Ni2Ga2Al (space group P-3m1) (-0.5% (0001) biaxial strain) was studied in PET-OMAD-S (machine-learned potential), where its lowest optical phonon at the zone centre (negative if imaginary) equals 148.0 cm⁻¹.

Within HSEsol, Y2GeS (space group R-3m) is found to have a lowest optical phonon at the zone centre (negative if imaginary) of 136.3 cm⁻¹.

Ti4NiAu (space group P4/mmm) was studied in HSE06, where its lowest optical phonon at the zone centre (negative if imaginary) equals 86.81 cm⁻¹.

LiAg2SbS4 (space group I-4) (under uniaxial strain of +1% in the [110] direction, other dimensions fixed) was studied in r2SCAN, where its lowest optical phonon at the zone centre (negative if imaginary) equals 28.56 cm⁻¹.

Within PET-OMat-S (machine-learned potential), HfTi2Li3 (space group P4/mmm) is found to have a lowest optical phonon at the zone centre (negative if imaginary) of 86.40 cm⁻¹.

Cd2Zn2S3Te (space group R3m) was studied in SevenNet-l3i5 (machine-learned potential), where its lowest optical phonon at the zone centre (negative if imaginary) equals 25.97 cm⁻¹.

MoW3 (space group Immm) (-1% (010) biaxial strain) was studied in PBEsol, where its lowest optical phonon at the zone centre (negative if imaginary) equals 137.7 cm⁻¹.

Within SevenNet-0 (machine-learned potential), InSbO4 (space group F-43m) is found to have a lowest optical phonon at the zone centre (negative if imaginary) of -126.5 cm⁻¹.

Fr5CuO2Te (space group P4/mmm) (-3% (110) biaxial strain, out-of-plane dimension fixed) was studied in PBEsol, where its lowest optical phonon at the zone centre (negative if imaginary) equals 22.44 cm⁻¹.

Within PBEsol, AgZnAsS4 (space group I-4) is found to have a lowest optical phonon at the zone centre (negative if imaginary) of 58.55 cm⁻¹, a mean electronic relative permittivity of 8.646, a long-wavelength refractive index (mean over directions) of 2.941 and a birefringence (extraordinary less ordinary index) of -0.022.

Na2ThP2 (space group P-3m1) was studied in PBEsol, where its lowest optical phonon at the zone centre (negative if imaginary) equals 124.6 cm⁻¹, its mean electronic relative permittivity equals 9.733 and its long-wavelength refractive index (mean over directions) equals 3.120.

Within PBEsol, Rb4Br2IClF4 (space group Amm2) is found to have a lowest optical phonon at the zone centre (negative if imaginary) of 40.82 cm⁻¹, a mean electronic relative permittivity of 2.837 and a long-wavelength refractive index (mean over directions) of 1.685.

Ga2AlP2As (space group P-3m1) (at 6 GPa) was studied in HSE06, where its lowest optical phonon at the zone centre (negative if imaginary) equals 89.06 cm⁻¹.

Within CHGNet 0.3.0 (machine-learned potential), Ga3AlN4 (space group I-42m) (under uniaxial strain of -4.5% in the [001] direction, other dimensions fixed) is found to have a lowest optical phonon at the zone centre (negative if imaginary) of 167.2 cm⁻¹.

AgTi4 (space group I4/mmm) was studied in EAM (force field), where its lowest optical phonon at the zone centre (negative if imaginary) equals 82.57 cm⁻¹.

Within r2SCAN, Ba3Sr3P3ICl2 (space group Cm) (-2.4% (001) biaxial strain) is found to have a lowest optical phonon at the zone centre (negative if imaginary) of 60.45 cm⁻¹.

Within PBEsol, YAl3O6 (space group R3) is found to have a lowest optical phonon at the zone centre (negative if imaginary) of 161.8 cm⁻¹, a mean electronic relative permittivity of 3.765, a long-wavelength refractive index (mean over directions) of 1.940 and a birefringence (extraordinary less ordinary index) of -0.041.

V2Tl (space group I4/mmm) was studied in r2SCAN, where its lowest optical phonon at the zone centre (negative if imaginary) equals 134.5 cm⁻¹.

KH2SI (space group Pmma) was studied in PBEsol, where its lowest optical phonon at the zone centre (negative if imaginary) equals 26.22 cm⁻¹, its mean electronic relative permittivity equals 2.835 and its long-wavelength refractive index (mean over directions) equals 1.684.

Ca2Cu2In (space group Immm) was studied in PBEsol, where its lowest optical phonon at the zone centre (negative if imaginary) equals 87.64 cm⁻¹, its electron-phonon coupling constant λ equals 0.255 and its electrons' mean free path at 300 K equals 11.54 nm.

AgBiOSe (space group P4/nmm) was studied in r2SCAN, where its lowest optical phonon at the zone centre (negative if imaginary) equals 20.73 cm⁻¹.

PtNi3O6 (space group R3) (+1% biaxial strain in the (0001) plane) was studied in r2SCAN, where its lowest optical phonon at the zone centre (negative if imaginary) equals 180.2 cm⁻¹.

Within PBEsol, Zr3TaC2N2 (space group R-3m) (-1.5% (0001) biaxial strain) is found to have a lowest optical phonon at the zone centre (negative if imaginary) of 118.0 cm⁻¹.

Within PBEsol, KIO3 (space group P63) is found to have a lowest optical phonon at the zone centre (negative if imaginary) of 35.63 cm⁻¹.

Within r2SCAN, α-cristobalite SiO2 (space group P41212) (+0.5% (001) biaxial strain) is found to have a lowest optical phonon at the zone centre (negative if imaginary) of 52.68 cm⁻¹.

Within PBEsol, HfS (space group I41md) (-1% biaxial strain in the (001) plane) is found to have a lowest optical phonon at the zone centre (negative if imaginary) of 128.8 cm⁻¹.

Within PET-OMAD-S (machine-learned potential), K3Sr3P2Sb (space group P-62m) is found to have a lowest optical phonon at the zone centre (negative if imaginary) of -59.01 cm⁻¹.

SnBr2 (space group C2/m) (+1.5% uniaxial strain parallel to [100]) was studied in rVV10, where its lowest optical phonon at the zone centre (negative if imaginary) equals 24.67 cm⁻¹.

Pt4S3Se5 (space group P3m1) (+3% biaxial strain in the (0001) plane, other dimensions held) was studied in r2SCAN+D3(BJ), where its lowest optical phonon at the zone centre (negative if imaginary) equals 18.82 cm⁻¹.

TaRu3Al2 (space group P4/mmm) was studied in PBEsol, where its lowest optical phonon at the zone centre (negative if imaginary) equals 92.10 cm⁻¹.

Within PBEsol, SrLaPt2P2 (space group P-3m1) is found to have a lowest optical phonon at the zone centre (negative if imaginary) of 67.51 cm⁻¹.

YNi2GeAs (space group I4mm) (lattice parameters set to YNi2GeP values) was studied in PET-OMat-S (machine-learned potential), where its lowest optical phonon at the zone centre (negative if imaginary) equals 77.43 cm⁻¹.